orthorhombic Ba2P [No. 58] by r²SCAN+rVV10 → V/N 45 Å^3/atom
MnOF2 [P-1] by r²SCAN+U+rVV10 → V/N 16 Å^3/atom